Computed values

4H-SiC (P63mc), Mg on Si's site next to Si on C's site, 4H polytype, charge +3, spin 1/2, on the quasi-cubic site of C and the quasi-cubic site of Si, about Cs symmetry, nucleus: Si with 4 C at 1.88 to 1.93 Å, 2.93 Å from the atom with the most spin; PBEsol on HSE06 geometries; Voronoi atomic spin population ρ: 0.015 electrons
monoclinic hafnium(IV) oxide (P2₁/c), W incorporated on the Hf sublattice neighboring the O vacancy, charge +1, spin 1/2, on the O site with 4 Hf at a mean 2.20 Å, about C1 symmetry, nucleus: Hf with 6 O at 2.00 to 2.23 Å, 3.48 Å from the atom with the most spin; PBEsol on HSE06 geometries; Voronoi atomic spin population ρ: 0.003 electrons